DFT results

SrTiO3 (Pm-3m), cleavage on the (110) plane, cubic perovskite structure, with a stepped cut in a cell of 5.52 × 7.81 Å
functional: PBEsol on rescaled r2SCAN geometries
remark: not checked against measurements; in r2SCAN the structure is unstable, or nearly so, even before it's strained; may depend on the slab's thickness
ideal work of separation to form two relaxed surfaces in the most favorable configuration found with r2SCAN: 2.26 J/m2

RuO2 (P42/mnm, No. 136), brittle cleavage parallel to the (101) crystallographic plane, rutile-type structure, cut between atomic planes 0.99 Å apart, with O outermost on both sides
functional: PBEsol on rescaled r2SCAN geometries
remark: not checked against measurements
relaxed W_sep (1×1 cell, total for the two surfaces): 3.02 J/m2

Cu (Fm-3m, No. 225), cleavage along a (111) plane doped with S at Cu sites, 9.04 S per nm² or 1 per 2 primitive cells of the plane, neutral cell, cut between atomic planes 2.06 Å apart
functional: RPBE on rescaled r2SCAN geometries
remark: not checked against measurements
relaxed work of separation W_sep (both surfaces combined): 0.699 J/m2

Ru (P63/mmc), cleavage through a sheet of Ta on Ru sites in the (0001) plane, 5.26 Ta per nm² or 1 per 3 primitive cells of the plane, neutral cell, cut between atomic planes 2.13 Å apart
functional: DFT-r2SCAN
remark: not checked against measurements
relaxed work of separation W_sep (both surfaces combined): 5.49 J/m2

ZrB2 (P6/mmm, No. 191), brittle cleavage parallel to the (10-10) crystallographic plane, AlB2-type structure, cut between atomic planes 0.91 Å apart, with B outermost on one side and Zr on the other
functional: DFT-r2SCAN
remark: not checked against measurements; r2SCAN probably overstates the clean faces' magnetism
relaxed W_sep (1×1 cell, total for the two surfaces): 7.92 J/m2
unrelaxed work of separation (both surfaces combined): 9.04 J/m2
σ_max of the rigid traction–separation curve: 54.0 GPa
critical opening δc at peak cohesive stress: 0.6 Å
rigid separation energy per cut bond: 0.91 eV

Rh (Fm-3m, No. 225), cleavage along a (111) plane doped with Bi at Rh sites, 4.0 Bi per nm² or 1 per 4 primitive cells of the plane, neutral cell, cut between atomic planes 2.19 Å apart
functional: r2SCAN+rVV10 on r2SCAN geometries
remark: not checked against measurements
relaxed work of separation W_sep (both surfaces combined): 3.75 J/m2

LiTaO3 (R3c), cleavage on the (01-12) plane, LiNbO3-type structure, cut between atomic planes 1.03 Å apart, with Li outermost on one side and O on the other
functional: DFT-r2SCAN
remark: not checked against measurements; may depend on the slab's thickness
relaxed W_sep (1×1 cell, total for the two surfaces): 2.27 J/m2
unrelaxed work of separation (both surfaces combined): 3.66 J/m2
rigid separation energy per cut bond: 0.80 eV

NiSi2 (Fm-3m), cleavage on the (100) plane, fluorite-type structure, cut between atomic planes 1.35 Å apart, with Si outermost on one side and Ni on the other
functional: RPBE on rescaled r2SCAN geometries
remark: not checked against measurements
relaxed W_sep (1×1 cell, total for the two surfaces): 2.77 J/m2
unrelaxed work of separation (both surfaces combined): 3.11 J/m2
maximum traction under rigid separation (estimated at the r2SCAN peak-traction opening): 21.6 GPa

IrSi (Pnma, No. 62), brittle cleavage parallel to the (101) crystallographic plane, MnP-type structure, axes b < a < c, cut between atomic planes 0.98 Å apart, with Si outermost on both sides
functional: DFT-r2SCAN
remark: not checked against measurements
relaxed W_sep (1×1 cell, total for the two surfaces): 4.00 J/m2
unrelaxed work of separation (both surfaces combined): 4.76 J/m2
σ_max of the rigid traction–separation curve: 36.6 GPa
critical opening δc at peak cohesive stress: 0.51 Å
rigid separation energy per cut bond: 0.67 eV

MgO (Fm-3m, No. 225), brittle cleavage parallel to the (211) crystallographic plane, cut between atomic planes 0.86 Å apart, with Mg and O outermost on both sides
functional: r2SCAN+rVV10 on r2SCAN geometries
remark: not checked against measurements; the clean faces are a reconstruction, which may need heat to form
relaxed W_sep (1×1 cell, total for the two surfaces): 6.67 J/m2

PtSi (Pnma, No. 62), brittle cleavage parallel to the (011) crystallographic plane, MnP-type structure, axes b < a < c, cut between atomic planes 1.03 Å apart, with Si outermost on both sides
functional: DFT-r2SCAN
remark: not checked against measurements; in r2SCAN the structure is unstable, or nearly so, even before it's strained
relaxed W_sep (1×1 cell, total for the two surfaces): 2.44 J/m2
unrelaxed work of separation (both surfaces combined): 2.87 J/m2
σ_max of the rigid traction–separation curve: 23.2 GPa
critical opening δc at peak cohesive stress: 0.45 Å
rigid separation energy per cut bond: 0.58 eV

Ir (Fm-3m, No. 225), cleavage along a (111) plane doped with Sc at Ir sites, 3.91 Sc per nm² or 1 per 4 primitive cells of the plane, neutral cell, cut between atomic planes 2.22 Å apart
functional: RPBE on rescaled r2SCAN geometries
remark: not checked against measurements
relaxed work of separation W_sep (both surfaces combined): 4.00 J/m2

ScN (Fm-3m, No. 225), brittle cleavage parallel to the (100) crystallographic plane, cut between atomic planes 2.25 Å apart, with Sc and N outermost on both sides
functional: HSE06 on r2SCAN geometries
remark: not checked against measurements
relaxed W_sep (1×1 cell, total for the two surfaces): 2.61 J/m2

Al3V (I4/mmm, No. 139), brittle cleavage parallel to the (110) crystallographic plane, D022 structure, cut between atomic planes 1.32 Å apart, with Al outermost on one side and V and Al on the other
functional: r2SCAN+rVV10 on r2SCAN geometries
remark: not checked against measurements; r2SCAN probably overstates the clean faces' magnetism
relaxed W_sep (1×1 cell, total for the two surfaces): 4.33 J/m2
unrelaxed work of separation (both surfaces combined): 4.50 J/m2
maximum traction under rigid separation (estimated at the r2SCAN peak-traction opening): 30.6 GPa

HfS2 (P-3m1, No. 164), brittle cleavage parallel to the (10-10) crystallographic plane, 1T polytype, cut between atomic planes 1.05 Å apart, with S outermost on both sides
functional: rev-vdW-DF2 on rescaled r2SCAN+rVV10 geometries
remark: not checked against measurements; may depend on the slab's thickness
relaxed W_sep (1×1 cell, total for the two surfaces): 1.629 J/m2

Pb (Fm-3m, No. 225), brittle cleavage parallel to the (110) crystallographic plane, cut between atomic planes 1.77 Å apart
functional: r2SCAN+rVV10 on r2SCAN geometries
remark: not checked against measurements
relaxed W_sep (1×1 cell, total for the two surfaces): 0.987 J/m2
unrelaxed work of separation (both surfaces combined): 1.213 J/m2
maximum traction under rigid separation (estimated at the r2SCAN peak-traction opening): 5.01 GPa